First-principles data

r²SCAN predicts that LaCoGe (I41md, #109) has a bulk elastic modulus of 97 GPa. PBEsol+D3(BJ) gives C10H10Br4 (P21/c, #14) (at 2 GPa) a computed smallest direct gap of 2.728 eV. PET-OMAD-S (machine-learned potential) predicts that Ta2Pt2S6TeSe (Cm) has an enthalpy of formation of -0.64 eV/atom. r²SCAN predicts that CeIr3 (R-3m, #166) (-1.6% uniaxial strain along [11-20]) (remark: doubtful: the cells may differ in a second way, such as a distortion that only some of them made, so their differences needn't come from the stated change) has an electronic density of states near the Fermi level (within about 0.4 eV) of 1.405 states/eV per atom, a strain energy of 2.694 meV/atom and a uniaxial stress σ (positive in tension) of -3.009 GPa. r²SCAN predicts that V6MnCo (Amm2, #38) has an enthalpy of formation of -0.08 eV/atom. r²SCAN predicts that Rb3AuGe4 (Pmmn) (on the lattice of Cs3AuGe4) has a ⟨dNN⟩ of 2.952 Å and an avg. NN distance at the Rb site (12 neighbors) of 3.947 Å. MACE-MPA-0 (machine-learned potential) predicts that Nb3TaMo4 (P4/mmm) has a volume of 16.9 Å³ per atom. optB86b-vdW gives ZnTaNi2 (P4/mmm, #123) (remark: doubtful) an average Fermi velocity of 4.099 10⁵ m/s. PBEsol gives Sn3Cd4S3Se4 (R3m, #160) an enthalpy of formation of -0.47 eV/atom. PET-OMAD-S (machine-learned potential) gives HgPbZn2Te4 (C2/m, #12) a lowest optical phonon frequency at Γ (imaginary shown as negative) of 34.76 cm⁻¹. LDA gives HfRhIn5 (P4/mmm, #123) (at 1 GPa) an electronic density of states near the Fermi level (within about 0.2 eV) of 0.404 states/eV per atom. HSE06 predicts that 2H beta-CuCNS has an absorption edge at α = 10 μm⁻¹ of 4.195 eV, a reflectivity at 589 nm of 14.30 %, an index of refraction n for 589 nm light of 2.216, an extinction coefficient at 589 nm of 0.000, an index of refraction n for 193 nm light of 1.606 and an extinction coefficient at 193 nm of 1.209. r²SCAN predicts that FeAuSb4 (P2/m, #10) has an electronic density of states near the Fermi level (within about 0.2 eV) of 0.419 states/eV per atom. PBEsol gives VHfS2Se2 (P-3m1) a magnetic moment of 0.16 Bohr magnetons per atom. PBEsol predicts that Mo2IrAg2Pt3 (Pmm2, #25) (-1% uniaxial strain along [001]) has an electronic density of states near the Fermi level (within about 0.2 eV) of 0.916 states/eV per atom, a strain energy of 1.194 meV/atom and a uniaxial stress σ (positive in tension) of -2.630 GPa. PBEsol gives Nb7Ti (I4/mmm, #139) a bulk elastic modulus of 172 GPa. PET-OMat-S (machine-learned potential) predicts that Ba2AgAu4Sb3 (P-4m2) has an enthalpy of formation of -0.58 eV/atom. PBEsol+DMFT gives MnPd4CuGa2 (P4/mmm, #123) (at 3 GPa) a computed band gap of 0.00 eV. HSE06 gives Be2Si2NAs3 (C2, #5) a volume of 15.5 Å³ per atom. PET-OMAD-S+D3(BJ) (machine-learned potential) gives Na2HgGeS4 (I-42m, #121) an enthalpy of formation of -0.72 eV/atom. PET-OMat-S (machine-learned potential) gives Sr3Hg2P4 (C2/m, #12) (+3% biaxial strain in the (010) plane) a volume of 26.2 Å³ per atom. PET-MAD-S 1.6 (machine-learned potential) predicts that La4PtSeS2 (Imma, #74) (Imma order with 62% unlike pairs) has a speed of sound (shear waves, polycrystal) of 2.290 km s⁻¹ and a Debye temperature (elastic) of 253.8 K. SOGGA gives Ga4C3 (R-3m, #166) an enthalpy of formation of 0.50 eV/atom. PBEsol gives Nb5Ga2C3 (R-3m) (on the lattice of V5Ga2C3) a computed band gap of 0.00 eV. PBEsol predicts that Hf6PtSn (P-3, #147) (+4.5% biaxial strain in the (0001) plane, other dimensions held) has an electronic density of states near the Fermi level (within about 0.4 eV) of 0.906 states/eV per atom, a strain energy of 68.34 meV/atom and a half-trace of the in-plane stress tensor (compression negative) of 11.04 GPa. TPSS predicts that CdPb4S4Se (R3m, #160) has a directional harmonic mean hole mass ⟨1/mh*⟩⁻¹ of 0.253 mₑ. PBEsol predicts that Ba7FeBi2O2 (I4/mmm, #139) has a volume of 33.2 Å³ per atom. PBEsol gives Mg2SiGeO6 (P1, #1) (+1.5% uniaxial strain along [001]) (remark: doubtful: it relaxed to a cell whose proportions differ from the given one's by over 8%) a volume of 10.7 Å³ per atom. r²SCAN predicts that HfSiGe2O8 (C2/m) (C2/m order with 67% unlike pairs) has a volume of 9.6 Å³ per atom. vdW-DF-cx predicts that ReMn2Ga (Fm-3m) (remark: doubtful: the average over energy may be far from the value at the Fermi level itself, and can even change the other way) has an electronic density of states near the Fermi level (within about 0.2 eV) of 0.678 states/eV per atom. PBEsol predicts that SnSi4 (I41/amd, #141) has a bulk elastic modulus of 79 GPa. PBEsol predicts that Fe3Co3Ni2 (Immm, #71) has an electronic density of states near the Fermi level (within about 0.2 eV) of 0.643 states/eV per atom, an electron spin polarization in an energy window around EF of -50.79 %, a Hill shear modulus of 77.90 GPa, an aggregate Young's modulus Y (VRH) of 209.3 GPa, a largest local magnetic moment (spin contribution) of 2.749 Bohr magnetons and a Poisson's ratio from the Hill-averaged bulk and shear moduli of 0.344.